Relaxed structures from a DFT study of Sb on Al's site in ScAl7N8 (Cm)

They can include metastable forms and reference structures, such as a clean host or a free molecule. Learned potentials proposed many of the starting structures, and made any amorphous part.

A periodic cell (Al27N32SbSc4, charge -2), relaxed in r2SCAN with forces of up to 0.25 eV/Å left:
64
Lattice="-5.0116 6.3218 5.4805 5.0116 6.3218 -5.4805 -5.0257 6.3218 -5.484" pbc="T T T"
Al 0.005 11.046 -8.141
N -0.684 9.477 -7.426
Al -2.541 9.478 -7.339
Al -2.476 12.642 -7.303
N -0.575 12.64 -7.287
Al -2.542 15.806 -7.337
Sc -0.025 9.248 -5.471
Al -4.976 9.447 -5.474
N 2.078 9.438 -5.47
N -3.066 9.479 -5.5
N -2.961 12.642 -5.48
Al -4.969 15.841 -5.467
N -3.056 15.811 -5.492
Sc -5.042 12.64 -5.344
N -5.622 10.878 -4.553
Al -2.434 11.043 -4.593
N -0.561 11.104 -4.588
Al -2.438 14.238 -4.588
N -5.619 14.406 -4.557
Al -2.596 7.888 -4.487
Al 2.653 7.929 -4.526
N -5.501 7.998 -4.443
N -5.497 17.287 -4.436
N -0.831 7.979 -4.193
Al -5.009 10.995 -2.788
N -3.058 11.042 -2.781
Al 0.021 11.038 -2.822
N -3.066 14.236 -2.772
Al -5.015 14.288 -2.796
N 1.924 4.765 -2.742
Al -5.012 7.911 -2.666
N 1.923 7.875 -2.739
N -3.133 4.735 -2.635
Al 0.002 4.756 -2.633
N -3.142 7.904 -2.628
Al 0 7.895 -2.625
N -5.772 12.644 -2.399
N -0.537 12.644 -2.088
N -5.698 9.478 -1.949
Al -7.579 12.644 -1.939
Al -2.383 12.638 -1.946
Al -2.445 3.147 -1.814
N -0.535 3.11 -1.791
Al -2.502 6.321 -1.792
N -0.608 6.322 -1.802
Al -2.438 9.491 -1.818
N -0.528 9.541 -1.777
Sb -4.817 12.591 -0.35
N -7.999 12.646 -0.058
Sc -0.124 12.641 -0.053
Al -4.986 6.321 0.022
N -3.029 6.319 0.049
N -2.93 9.519 0.008
Sc -5.029 9.7 -0.004
N -2.464 12.639 -0.026
Al -2.47 4.691 0.928
N -5.578 7.861 0.897
Al -2.467 7.946 0.926
Al -2.352 11.027 0.953
Al -7.599 11.088 0.989
N -5.817 11.037 1.256
N -3.121 4.703 2.711
Al -4.991 7.926 2.659
N -3.122 7.94 2.708
